Within ωB97M-V//ωB97X-D3(BJ), the gas-phase ligand exchange IrCp(CO)2 + Al(CH3)3 → Ir(CH3)(CO)2 + Al(CH3)2Cp (remark: not checked against measurements; one step's saddle wasn't found in DFT) is found to have a transition-state enthalpy at 298 K (relative to the separated reactants, singlet path, step 1 of 2) of 103.5 kJ/mol. the gas-phase silylation Rh(C2H4)2(acac) + Si2H6 → Rh(C2H4)2(SiH3) + SiH3OC(CH3)(CHC(CH3)(O)) (acac: acetylacetonate) was studied in ωB97M-V//ωB97X-D3(BJ) (remark: not checked against measurements; a far lower saddle may exist), where its transition-state enthalpy at 298 K (relative to the separated reactants, singlet path, step 1 of 2) equals 50.0 kJ/mol. gas-phase ligand exchange between TiI4 and Al(C2H5)3 to form Ti(C2H5)I3 and Al(C2H5)2I was studied in PBE0-D3(BJ)//ωB97X-D3(BJ) (remark: not checked against measurements), where its transition-state enthalpy at 298 K (relative to the separated reactants, singlet path, step 2 of 2) equals -13.0 kJ/mol. the reaction of TiI4 with N2H4 to form Ti(NH2NH)I3 and HI in the gas phase was studied in ωB97M-V//ωB97X-D3(BJ) (remark: this method missed its lab check on activation energies), where its transition-state enthalpy at 298 K (relative to the separated reactants, singlet path, step 2 of 2) equals -22.1 kJ/mol. Within PBE0-D3(BJ)//ωB97X-D3(BJ), the metathesis reaction BBr<sub>3</sub> + BH<sub>3</sub> → BHBr<sub>2</sub> + BH<sub>2</sub>Br in the gas phase (remark: not checked against measurements) is found to have a transition-state enthalpy at 298 K (relative to the separated reactants, singlet path, step 1 of 2) of -20.4 kJ/mol. the gas-phase oxidative addition Ru(C2H5)Cp(CO) + CH4 → RuH(C2H5)(CH3)Cp(CO) was studied in PW6B95-D3(BJ)//ωB97X-D3(BJ) (remark: the same calculation in ωB97M-V missed its lab check on activation energies; a lower saddle may exist), where its transition-state enthalpy at 298 K (relative to the separated reactants, singlet path, step 2 of 2) equals 80.1 kJ/mol. the gas-phase ligand exchange Ni(CH2CHCH2)Cp + AlI3 → NiCpI + Al(CH2CHCH2)I2 was studied in r2SCAN-D4//ωB97X-D3(BJ) (remark: not checked against measurements; spin-contaminated), where its transition-state enthalpy at 298 K (relative to the separated reactants, singlet path, step 1 of 2) equals -15.0 kJ/mol. Within PBE0-D3(BJ)//ωB97X-D3(BJ), the gas-phase proton-transfer reaction NbBr<sub>5</sub> + N<sub>2</sub>H<sub>4</sub> → Nb(NH<sub>2</sub>NH)Br<sub>4</sub> + HBr (remark: the same calculation in ωB97M-V missed its lab check on activation energies) is found to have a transition-state enthalpy at 298 K (relative to the separated reactants, singlet path, step 1 of 2) of -43.6 kJ/mol. the gas-phase ligand exchange HfI4 + Al(CH3)3 → Hf(CH3)I3 + Al(CH3)2I was studied in PBE0-D3(BJ)//ωB97X-D3(BJ) (remark: not checked against measurements; a lower saddle may exist; one step's saddle wasn't found in DFT), where its transition-state enthalpy at 298 K (relative to the separated reactants, singlet path, step 2 of 2) equals 0.4 kJ/mol. Within ωB97M-V//ωB97X-D3(BJ), the metathesis reaction BCl<sub>3</sub> + AlH<sub>3</sub> → BHCl<sub>2</sub> + AlH<sub>2</sub>Cl in the gas phase (remark: not checked against measurements) is found to have a transition-state enthalpy at 298 K (relative to the separated reactants, singlet path, step 2 of 2) of -97.3 kJ/mol. Within PBE0-D3(BJ)//ωB97X-D3(BJ), the gas-phase addition WOCl4 + BCl3 → W(BCl2O)Cl5 (remark: not checked against measurements) is found to have a transition-state enthalpy at 298 K (relative to the separated reactants, singlet path, step 1 of 2) of 46.5 kJ/mol. the gas-phase ligand exchange WH2Cp2 + AlCl3 → WH2CpCl + AlCpCl2 was studied in PW6B95-D3(BJ)//ωB97X-D3(BJ) (remark: not checked against measurements; DFT didn't confirm the whole path), where its transition-state enthalpy at 298 K (relative to the separated reactants, singlet path, step 1 of 2) equals 40.0 kJ/mol. Within ωB97M-V//ωB97X-D3(BJ), the oxidative addition RhCl3(g) + SiH4(g) → RhH(SiH3)Cl3(g) (remark: this method missed its lab check on activation energies; a ground state's spin is unsure) is found to have a transition-state enthalpy at 298 K (relative to the separated reactants, singlet path, step 2 of 2) of -45.2 kJ/mol. Within ωB97M-V//ωB97X-D3(BJ), HfI<sub>4</sub> + CH<sub>3</sub> → HfI<sub>3</sub> + CH<sub>3</sub>I (abstraction, gas phase) (remark: this method missed its lab check on activation energies; the saddle lies below the separated products; part of the path wasn't followed, so the barrier may be higher; strong spin-orbit coupling is left out) is found to have a transition-state enthalpy at 298 K (relative to the separated reactants, doublet path) of 58.2 kJ/mol. Within ωB97M-V//ωB97X-D3(BJ), the metathesis reaction RhCl(CO)<sub>2</sub> + AlH(CH<sub>3</sub>)<sub>2</sub> → RhH(CO)<sub>2</sub> + Al(CH<sub>3</sub>)<sub>2</sub>Cl in the gas phase (remark: not checked against measurements) is found to have a transition-state enthalpy at 298 K (relative to the separated reactants, singlet path, step 2 of 2) of -198.0 kJ/mol. the metathesis reaction VOCl<sub>3</sub> + BH<sub>3</sub> → VH(O)Cl<sub>2</sub> + BH<sub>2</sub>Cl in the gas phase was studied in ωB97M-V//ωB97X-D3(BJ) (remark: not checked against measurements), where its transition-state enthalpy at 298 K (relative to the separated reactants, singlet path, step 2 of 2) equals -16.3 kJ/mol.